First-principles data

MgO [Fm-3m], recoiling O atom, bonded to 6 Mg, 184-atom cell at 0 K, kicked about 3° off [100], 3° from pointing at a bonded neighbour, on a line that passes 0.1 Å from the Mg atom 2.1 Å ahead, one trajectory after a recoil of 106 eV
functional: HSE06 on r²SCAN geometries
remark: not checked against measurements
max. PE over trajectory frames (perfect lattice taken as zero): 65.83 eV

silicon carbide (SiC) [#216], C recoil, 184-atom simulation box at 0 K, one trajectory at recoil energy 18.8 eV, 4 bonded Si neighbours, knock-on direction tilted approx. 3° from [100] and 52° from the direction towards one of them, C atom 4.3 Å forward along the recoil axis and 0.2 Å off it
functional: r²SCAN molecular dynamics
excess potential energy over the defect-free crystal at t = 23.91 fs: 15.60 eV
excess potential energy over the defect-free crystal at t = 37.59 fs: 15.65 eV
excess potential energy over the defect-free crystal at t = 53.7 fs: 16.72 eV
excess potential energy over the defect-free crystal at t = 82.95 fs: 14.86 eV
excess potential energy over the defect-free crystal at t = 120.18 fs: 15.63 eV
excess potential energy over the defect-free crystal at t = 181.91 fs: 15.17 eV